Computed values

According to transition-state theory on r2SCAN+rVV10 (no better than guessing on published processes), the initial uptake of (2,4-dimethylpentadienyl)(ethylcyclopentadienyl)ruthenium after the inhibitor acetic acid (100 Pa; a full layer wherever it stays) on bare Ru(0001) versus amorphous SiO2 with 4.1 OH per nm² (precursor at 10 Pa) (remark: this method missed its lab check on sticking probabilities; first steps on ideal surfaces, not a film's selectivity; one patch of a glass that a learned potential made; the slab has a lower form; this approach missed its lab check on selectivity; uptake on Ru(0001) is rough; uptake on SiO2 is rough) has a lg of the substrate-to-substrate uptake rate ratio, Ru(0001) divided by SiO2, T = 150 °C of -22.9 and a lg of the substrate-to-substrate uptake rate ratio, Ru(0001) divided by SiO2, T = 250 °C of -18.4.